At the r2SCAN+rVV10 level, a free-standing (001) film of 6 cation layers cut from polar orthorhombic (Pca21) ZrO2 (polar axis c, in-plane lattice relaxed, with areas as cut, bare, faces named by its polarization as cut) (remark: not checked against measurements) shows a bulk energy of the parent phase with respect to monoclinic P21/c bulk of 34.8 meV per cation.
At the one-shot HSE06 on r2SCAN+rVV10 orbitals and geometries level, a substrate-free Hf0.5Zr0.5O2 film 6 cation layers thick, cut parallel to the (001) plane of the tetragonal P42/nmc crystal (2 H2O adsorbed on each side of the slab per 26 Å² cell, Hf and Zr on alternating planes, indexed to a 3.6 × 3.6 × 5.2 Å bulk cell) (remark: not checked against measurements) shows a bulk energy of the parent phase with respect to monoclinic P21/c bulk of 125.5 meV per cation.
At the LDA on r2SCAN+rVV10 geometries level, a free-standing (112) film of 8 cation layers cut from tetragonal (P42/nmc) HfO2 (indexed on a 3.6 × 3.6 × 5.2 Å cell, with 4 H2O taken up on each face per 36 Å² cell) (remark: not checked against measurements) shows a bulk energy of the parent phase with respect to monoclinic P21/c bulk of 114.6 meV per cation.